First-principles data

r²SCAN gives Zr5SbAs2 (I4/mcm) a NN Zr–As separation of 2.74 Å and a NN Zr–Sb separation of 3.01 Å. r2SCAN+rVV10 predicts that Ca2SbS (R-3m) has a NN Ca–S separation of 2.84 Å and a NN Ca–Sb separation of 3.19 Å. r²SCAN predicts that intermetallic ScMgMo (P4/nmm) has a NN Mo–Mo separation of 2.66 Å, a NN Sc–Mo separation of 2.89 Å and a NN Mg–Mg separation of 3.11 Å. r²SCAN predicts that TiNbSnB (P-6m2) has a NN Ti–B separation of 2.21 Å, a NN Nb–B separation of 2.26 Å, a NN Nb–Sn separation of 2.97 Å and a NN Ti–Sn separation of 2.97 Å.